* Sn3Ge3Si10 (#8), neutral interstitial tin, 32-atom supercell: HSE calculated max. energy gap near EF 0.233 eV, calculated gap between the highest occupied and lowest unoccupied levels 0.233 eV
* chalcopyrite zinc germanium arsenide (#122): PBEsol+D3 formation enthalpy -0.14 eV atom⁻¹; vs experiment: formation enthalpy = -73.2 kJ/mol
* RhPt6Au (P4/mmm), Zn substituting for Au, 1 in 4: PBEsol+DMFT largest paramagnetic-state d-shell local moment at long times 0.432 Bohr magnetons, maximum instantaneous local moment of a d shell 1.322 Bohr magnetons
* damiaoite (PtIn2), scandium substituting for indium, sublattice concentration 1/16: r2SCAN+SOC density of states within about 0.4 eV of the Fermi energy 0.425 states/eV per atom
* Pd7Ag (#225), neutral silver-on-palladium antisite (next to 2 Ag and 10 Pd), 32-atom supercell: MS1 density of states within about 0.4 eV of the Fermi energy 1.283 states/eV per atom
* CrB-type tantalum monoboride(100), 8.2 Å thick: GGA-PBEsol work function 4.32 eV; vs experiment: TaB (Cmcm): work function = 2.89 eV
* HfRh4Zn2Si (#123), gallium substituting for silicon, sublattice concentration 1/4: r2SCAN+D3(BJ) substitution energy E_sub 0.09 eV
* IrCo4Al5 (#123): GGA-PBEsol bulk modulus B0 204 GPa